Calculated properties

Crystal; Symmetry; Case; Theory; Result
TaNbW₂; No. 225; (110) surface plane, 11.3 Å slab; MS1; N(E) within ~0.2 eV of EF 0.783 states/eV per atom
Tl2HgGeTe4; I-42m; (100) surface, 8.3 Å film; N12; EA 3.79 eV